First-principles data

Calculations on the etch step (*Si)2(*SiCl)SiCl + HCl(g) → (*Si)(*SiCl)SiCl2 + *SiH (HCl breaking the Si-Si back bond; biaxially strained by +2%) on (2×1) Si(100) with one chlorine atom chemisorbed on each atom of the surface dimers (in-plane cell area of 1.23 nm²) with r²SCAN+rVV10 yield a change Δp in the outward component of the cell's electric dipole moment from the starting surface to the activated complex of -0.04 e Å, a net charge on the reacting Cl atom at the transition state from Hirshfeld population analysis of -0.16 e, a net charge on the reacting H atom at the transition state from Hirshfeld population analysis of -0.04 e and a change in surface-normal dipole per cell with products adsorbed vs. the pre-reaction surface (outward positive) of -0.01 e Å.